N diffusion along the Σ11 (332)[1-10] symmetric tilt grain boundary in bcc Ta / DFT (PBEsol) (remark: the same calculation in r2SCAN missed its lab check) / E_seg relative to the most stable bulk Ta site (negative = bound): -0.55 eV